DFT results

[PBEsol ΔSCF on HSE06 geometries] m-HfO2(001)/a-SiO2 heterostructure, O atom (bonded to 4 Hf at 2.17 to 2.22 Å; 3.2 Å from the defect's centre; 2.6 Å into the monoclinic HfO2 from the interface) at an O vacancy (charge +1; spin moment 1 μB; 0.8 Å into the monoclinic HfO2 from the interface) in a stack (remark: atoms' shifts narrowly missed their lab check; one small model of the interface): O 1s initial-state BE shift relative to the average for atoms inside pristine monoclinic HfO2 = 0.37 eV, O 1s core-level shift due to final-state effects, taking as reference the mean line inside the defect-free monoclinic HfO2 layer = 0.00 eV